Calculated properties

MgSiAsP in I212121 by DFT (r2SCAN) -> lattice thermal conductivity in its best direction at 300 K by the Boltzmann equation in r2SCAN 19.06 W/(m K)
Cu3In2GaSe6 in #5 by r2SCAN+rVV10 -> lattice thermal conductivity in its best direction at 300 K by the Boltzmann equation in r2SCAN 6.08 W/(m K)
ordered Mg0.25Zn0.75O in #8 by r2SCAN+rVV10 -> lattice thermal conductivity in its best direction at 300 K by the Boltzmann equation in r2SCAN 31.41 W/(m K)
AgMg2GaSe4 in #121 by DFT (r2SCAN) -> lattice thermal conductivity in its best direction at 300 K by the Boltzmann equation in r2SCAN 2.61 W/(m K)
Sr3WO6 in P21/c by DFT (r2SCAN) -> lattice thermal conductivity in its best direction at 300 K by the Boltzmann equation in r2SCAN 1.87 W/(m K)
ordered Mg0.5Hg0.5Te in #122, temperature: 300 by r2SCAN+rVV10 -> lattice thermal conductivity in its best direction at 300 K by the Boltzmann equation in r2SCAN 0.68 W/(m K), mean lattice thermal conductivity with one isotope of each element at 300 K by the Boltzmann equation in r2SCAN 0.68 W/(m K), share of the heat-carrying phonons' scattering that is by four-phonon collisions at 300 K by the Boltzmann equation in r2SCAN 35.4 %, free path beyond which half of the heat is carried at 300 K by the Boltzmann equation in r2SCAN 21.5 nm, lattice thermal conductivity along a at 300 K by the Boltzmann equation in r2SCAN 0.66 W/(m K), lattice thermal conductivity along b at 300 K by the Boltzmann equation in r2SCAN 0.66 W/(m K)
TlTiSbO6 in #149 by DFT (r2SCAN) -> lattice thermal conductivity in its best direction at 300 K by the Boltzmann equation in r2SCAN 6.67 W/(m K)
zinc thiogallate in #111 by DFT (r2SCAN) -> lattice thermal conductivity in its best direction at 300 K by the Boltzmann equation in r2SCAN 16.68 W/(m K)
Ga4GeAs2Te in #121 by r2SCAN+rVV10 -> lattice thermal conductivity in its best direction at 300 K by the Boltzmann equation in r2SCAN 17.42 W/(m K)
Sc3SbTe3 in #221, temperature: 300 by r2SCAN+rVV10 (remark: without scattering by electrons; metallic, and in good metals electrons carry most of the heat; the lattice part leaves out scattering by electrons, so may be too high) -> lattice thermal conductivity in its best direction at 300 K by the Boltzmann equation in r2SCAN 8.00 W/(m K), mean lattice thermal conductivity with one isotope of each element at 300 K by the Boltzmann equation in r2SCAN 8.18 W/(m K), lattice thermal conductivity along a at 300 K by the Boltzmann equation in r2SCAN 8.00 W/(m K), lattice thermal conductivity along b at 300 K by the Boltzmann equation in r2SCAN 8.00 W/(m K), lattice thermal conductivity along c at 300 K by the Boltzmann equation in r2SCAN 8.00 W/(m K)
Pr2MgGeO6 in #148 by DFT (r2SCAN) -> lattice thermal conductivity in its best direction at 300 K by the Boltzmann equation in r2SCAN 3.27 W/(m K)
lanthanum oxytelluride in #139, temperature: 300 by DFT (r2SCAN) -> lattice thermal conductivity in its best direction at 300 K by the Boltzmann equation in r2SCAN 9.74 W/(m K), mean lattice thermal conductivity with one isotope of each element at 300 K by the Boltzmann equation in r2SCAN 8.05 W/(m K), share of the heat-carrying phonons' scattering that is by four-phonon collisions at 300 K by the Boltzmann equation in r2SCAN 11.8 %, free path beyond which half of the heat is carried at 300 K by the Boltzmann equation in r2SCAN 25.4 nm, lattice thermal conductivity along a at 300 K by the Boltzmann equation in r2SCAN 9.74 W/(m K), lattice thermal conductivity along b at 300 K by the Boltzmann equation in r2SCAN 9.74 W/(m K)
strontium yttrium tantalate in #14 by DFT (r2SCAN) -> lattice thermal conductivity in its best direction at 300 K by the Boltzmann equation in r2SCAN 3.33 W/(m K)
CaGaO(BO3) in #37 by DFT (r2SCAN) -> lattice thermal conductivity in its best direction at 300 K by the Boltzmann equation in r2SCAN 3.90 W/(m K)
ordered BeGeAs1.5P0.5 in #5 by DFT (r2SCAN) -> lattice thermal conductivity in its best direction at 300 K by the Boltzmann equation in r2SCAN 41.74 W/(m K)
SmZnAsO in #129 by DFT (r2SCAN) -> lattice thermal conductivity in its best direction at 300 K by the Boltzmann equation in r2SCAN 7.73 W/(m K)